DFT results

Within WC, a neutral hafnium interstitial in vacancy-ordered double perovskite Rb₂HfCl₆ [Fm3̄m, #225] (vs. pure elements, 36 atoms/cell) (remark: doubtful: it includes the strain energy of another functional's geometry) is found to have a defect formation energy of 3.98 eV.
Sb substituting for Cd in CdCr2S4 [I41/amd] (1 in 4) was studied in r²SCAN, where its ΔE_sub equals 2.69 eV.
Within HSE, MgMnSTe [Pmc2₁, #26] is found to have a maximum atom-resolved spin moment of 4.525 μB.
Within PET-OMAD-S+D3(BJ) (machine-learned potential), ZrSn2S6 [P-31m] is found to have a wavenumber of the lowest-lying optical phonon at the Brillouin zone centre (negative if imaginary) of 45.76 cm^-1.
Within r²SCAN, ordered Ba₀.₅Sr₀.₅Al (110) [Cmcm, #63] (4.4 Å slab) is found to have a specific surface energy of 0.62 J/m².
Oxygen replacing carbon in MAX-phase Nb₂GaC (1 out of 8) was studied in HSE, where its density of states within about 0.4 eV of the Fermi energy equals 0.340 states/eV per atom.
Within r²SCAN, Zr₂TiSiO₈ [Pm, #6] is found to have a volume per atom of 12.0 A^3/atom.
The (010) surface of Ti2Te3 [C2/m] (5.6 Å film) was studied in PET-MAD-S 1.6 (machine-learned potential), where its specific surface energy equals 0.74 J/m².
Within GGA-PBEsol, CoPtNi₂Al₂ [P4mm, #99] is found to have a compression modulus of 198 GPa.
Within r2SCAN+rVV10+SOC, a neutral interstitial nitrogen atom in Sc₈SnSb₅ [I4̄, #82] (28-atom supercell) is found to have a density of states within about 0.4 eV of the Fermi energy of 0.805 states/eV per atom.
CaNi₂P₄ (010) [Fddd, #70] (9.2 Å slab) was studied in r²SCAN, where its work function φ equals 4.04 eV.
Within MACE-MPA-0 (machine-learned potential), Mg₈CuAuO₁₀ [P4/m, #83] (remark: doubtful: the cell and its end members may not have kept one structure) is found to have a mixing energy relative to Mg₄CuO₅ and Mg₄AuO₅ in the I4/m structure of 11.04 meV atom⁻¹.